According to DFT-PBEsol, the band of the O-H stretch of OH bonded to Si (one mode per cell) at the reacting site after the step Sn-O-H* + HfCl4 → Sn-O-HfCl3* + HCl (earlier: SnCl4 binds at O-H and loses Cl as HCl, then H2O replaces the grafted group's Cl with OH, releasing HCl (three times)) on hydroxylated α-cristobalite SiO2(101) (single silanols, 4.9 OH/nm²) (in-plane cell area of 1.6 nm²) (remark: not checked against measurements; the product may have lower forms) has an infrared intensity I_⊥ (per cell, field perpendicular to the surface plane) of 0.9 km/mol.